- reduced-density amorphous InGaZnO₄ (ρ = 5.53 g cm⁻³), O atom (bonded to 1 In and 2 Zn; to 2 In and 2 Zn without the defect; 3.35 Å from the defect) at interstitial H (charge +1; as a hydroxyl; nearest metals In at 2.6 Å, Ga at 2.6 Å, In at 3.0 Å, Ga at 3.0 Å and Zn at 3.5 Å): r2SCAN (remark: such values missed their lab check; a learned potential made the glass; includes a lasting rearrangement of the glass) ¹⁷O C_Q 2.88 MHz, asymmetry ηQ of the quadrupole coupling tensor 0.09